First-principles data

According to DFT-r2SCAN, MgZn₁₇In (R3m) has a mean Bader basin volume (Mg) of 7.2 Å³, a mean Bader basin volume (Zn) of 15.7 Å³ and a mean Bader basin volume (In) of 22.9 Å³. According to DFT-r2SCAN, Bi₆MoO₁₂ (R3̄) has an elastic constant (C15) of -5.9 GPa. According to DFT-r2SCAN, Rh₄Ir₃Zn (C2/m) has a field gradient Vzz (Zn) of -0.87 ×10²¹ V/m², a field gradient's asymmetry (Zn) of 0.50, a quadrupole coupling size (Zn) of 2.57 MHz and a highest NQR line (Zn) of 0.738 MHz. At the r2SCAN+U level, Ca₃Mn₂V₃O₁₂ (Ia3̄d) shows a formation energy of -2.78 eV/atom. At the DFT-r2SCAN level, Zr₃Rh₅ (Cmcm) shows an interband ε2 (0.5 eV) of 69, an interband ε2 (0.75 eV) of 51, an interband ε2 (1 eV) of 38, an interband ε2 (1.25 eV) of 40, an interband ε2 (1.5 eV) of 33 and an interband ε2 (2 eV) of 24. At the DFT-r2SCAN level, Rb₃YNb₂O₈ (P3̄m1) shows a volume of 18.7 Å³/atom. At the r2SCAN+rVV10 level, AuSn₄Se₂S (P2/m) shows an electrons per atom (filled shells, Au 5d) of 9.6, a band centre from the Fermi level (filled shells, Au 5d) of -5.26 eV, an electrons per atom (filled shells, Sn 5s) of 1.8, a band centre from the Fermi level (filled shells, Sn 5s) of -6.63 eV, an electrons per atom (filled shells, Sn 5p) of 2.0 and an electrons per atom (filled shells, Se 4p) of 4.4. At the DFT-r2SCAN level, FeZn₃ (P6₃/mmc) shows an absorption of a small sphere in water (400 to 700 nm) of 13 μm²/μm³ and an absorption of a small sphere in water (700 to 1350 nm) of 4.6 μm²/μm³.